{"formula": "Ti3MoSi4", "sg": "Cmc21", "case": "neutral B interstitial, 32-atom cell", "xc": "MS-PBEl", "electronic density of states near the Fermi level (within about 0.4 eV) [states/eV per atom]": 0.535}
{"formula": "NbReS2Te2", "sg": "Imm2", "case": "neutral Te vacancy (next to 2 Nb and 1 Re), 36-atom cell", "xc": "r2SCAN+SOC", "electronic density of states near the Fermi level (within about 0.4 eV) [states/eV per atom]": 0.478}
{"formula": "NiAs-type titanium monosulfide", "case": "phosphorus incorporated on the sulfur sublattice, 1 in 18", "xc": "r²SCAN", "electronic density of states near the Fermi level (within about 0.4 eV) [states/eV per atom]": 0.624}
{"formula": "WSi₂C₃", "sg": "P3m1, No. 156", "case": "nitrogen incorporated on the carbon sublattice (next to 4 Si), 1 in 12", "xc": "HSE06", "electronic density of states near the Fermi level (within about 0.4 eV) [states/eV per atom]": 0.267}
{"formula": "bcc niobium", "case": "substitutional aluminum atom, 1 in 32", "xc": "vdW-DF3-opt1", "electronic density of states near the Fermi level (within about 0.4 eV) [states/eV per atom]": 1.284}
{"formula": "gamma-Nb₄N₃", "case": "cerium incorporated on the niobium sublattice (4-fold site), 5% Ce", "xc": "PBEsol", "electronic density of states near the Fermi level (within about 0.4 eV) [states/eV per atom]": 0.469}
{"formula": "hafnium trialuminide", "sg": "Fmmm, No. 69", "xc": "HSE06", "electronic density of states near the Fermi level (within about 0.4 eV) [states/eV per atom]": 0.259}
{"formula": "WCo₂Ni", "sg": "P4/mmm, No. 123", "case": "neutral vacancy on the cobalt sublattice, 32-atom cell", "xc": "optB88-vdW", "electronic density of states near the Fermi level (within about 0.4 eV) [states/eV per atom]": 0.888}
{"formula": "CoAlF₆", "sg": "R-3, No. 148", "xc": "r2SCAN+rVV10", "remark": "doubtful: the run may have ended in a false, metastable or unconverged electronic or spin state", "electronic density of states near the Fermi level (within about 0.4 eV) [states/eV per atom]": 0.346, "spin polarization near EF [%]": -100, "largest atomic spin magnetic moment [μB]": 3.230}
{"formula": "Sr₄MnSnO₈", "sg": "P4/mmm, No. 123", "xc": "r²SCAN", "remark": "not the ground state", "electronic density of states near the Fermi level (within about 0.4 eV) [states/eV per atom]": 0.337, "spin polarization near EF [%]": 18.80, "largest atomic spin magnetic moment [μB]": 2.639}
{"formula": "Au₃In₄Sn₂", "sg": "P3m1, No. 156", "case": "magnesium incorporated on the tin sublattice (site 1 of 2), 1 in 8", "xc": "r²SCAN", "electronic density of states near the Fermi level (within about 0.4 eV) [states/eV per atom]": 0.319}
{"formula": "NbNi₂", "sg": "Fd-3m, No. 227", "case": "hafnium incorporated on the niobium sublattice, 1 in 8", "xc": "WC", "electronic density of states near the Fermi level (within about 0.4 eV) [states/eV per atom]": 1.349, "spin polarization near EF [%]": 0.55, "largest atomic spin magnetic moment [μB]": 0.142}